First-principles data

free-standing (111) slab of monoclinic (P21/c) HfO2 with 5 cation layers, +1.5% equibiaxial strain, adsorbate-free by one-shot HSE06 on r²SCAN+rVV10 orbitals and geometries (remark: this method missed its lab check; the k-mesh can miss a band edge) => E_vac − E_VBM(bulk) averaged over both surfaces 7.96 eV
Pca2_1 ZrO2 (110) slab in vacuum (8 cation layers), polar axis: c, biaxial strain: -3%, adsorbates: none by r²SCAN+rVV10 (remark: the same calculation in HSE06 missed its lab check; it may have no barrier to the lower form; only metastable; the k-mesh can miss a band edge) => ionization energy from the bulk VBM at the surface with the higher vacuum level 6.98 eV, ionization energy (IE) from the bulk VBM to the lower of the two faces' vacuum levels 6.11 eV